Calculated properties

| Compound | Space group | System | Method | Work function Φ [eV] |
|---|---|---|---|---|
| YbCoC2 | Amm2 | (011) surface, top layer Yb, then C | DFT (r2SCAN) | 1.85 |
| Ti5CuSb2 | I4/mcm | (110) surface, top layer 2 Ti, then Sb | DFT (r2SCAN) | 3.89 |
| Cu2AuPSe4 | I-42m | (110) surface, top layer Se, then 2 Cu | DFT (r2SCAN) | 5.49 |
| TiAu2Zn | Fm-3m | (110) surface, ending in TiAu2Zn over TiAu2Zn | DFT (r2SCAN) | 4.44 |
| Sc9Te2 | Cmc2_1 | (021) surface, top layer 2 Sc, then 2 Sc | DFT (r2SCAN) | 3.19 |
| TiAs | P6_3/mmc | (10-11) surface, top layer Ti, then As | DFT (r2SCAN) | 3.43 |
| PrCu3Ru4O12 | Im-3 | (100) surface, ending in 2 O over 2 O and 4 Ru | DFT (r2SCAN) | 4.80 |
| Ga3Al | Cmmm | (021) surface, ending in Ga3Al over Ga3Al | DFT (r2SCAN) | 4.06 |
| HgGeTe | P3m1 | (0001) surface, ending in Te over Ge | r2SCAN+rVV10 | 4.75 |
| CaNi4Sn2 | I4/mcm | (310) surface, top layer 2 Ni, then Sn | DFT (r2SCAN) | 4.13 |
| ScTi2Ga4 | I4/mmm | (110) surface, top layer Ga, then 2 Ti | DFT (r2SCAN) | 4.49 |
| Sr4In2N | I4_1/amd | (103) surface, top layer 2 Sr, then In | DFT (r2SCAN) | 2.60 |
| Ti2ZnB2 | Cmmm | (110) surface, top layer Zn, then B | DFT (r2SCAN) | 4.48 |
| LaMgPd2Ge2 | P-3m1 | (10-10) surface, top layer a half layer of LaMg, then PdGe | DFT (r2SCAN) | 3.14 |
| YRh2GeSi | I4mm | (103) surface, ending in Rh over Si | DFT (r2SCAN) | 4.28 |
| La2AgSn2 | C2/m | (010) surface, ending in La2AgSn2 over La2AgSn2 | DFT (r2SCAN) | 3.39 |